DFT results

HgCd3Zn3Se7 [R3m] was studied in PET-OMAD-S (machine-learned potential), where its V/N equals 25.7 Å³ per atom.
tetragonal LaRhGe<sub>3</sub> [I4mm] (biaxially strained by +1.2% in the (110) plane) was studied in MACE-MPA-0 (machine-learned potential), where its V/N equals 20.5 Å³ per atom.